| compound | space group | functional | E_f [eV per atom] |
|---|---|---|---|
| AgCd2GaO4 | I-42m, no. 121 | SevenNet-l3i5 (machine-learned potential) | -1.10 |